First-principles data

Q: What does AM05 give for ordered SrTa0.5Nb0.5O3 (space group P4/mmm)?
A: The average DOS within approximately ±0.4 eV of the Fermi level is 0.228 states/eV per atom.

Q: What does rev-vdW-DF2 give for NbMoSe4 (space group R3m)?
A: The average DOS within approximately ±0.4 eV of the Fermi level is 0.406 states/eV per atom.

Q: What does DFT (PBEsol) give for ordered Sr0.5Ca0.5Au2Al (space group C2/m)?
A: The average DOS within approximately ±0.4 eV of the Fermi level is 0.426 states/eV per atom and the excess enthalpy over a mechanical mixture of P63/mmc CaAu2Al and P63/mmc SrAu2Al is 16.37 meV atom⁻¹.

Task: estimate the HSE06 hybrid DFT result for the (100) surface of ZrTaSi (space group P4/nmm) (3.8 Å film).
Answer: average DOS within approximately ±0.2 eV of the Fermi level 0.595 states/eV per atom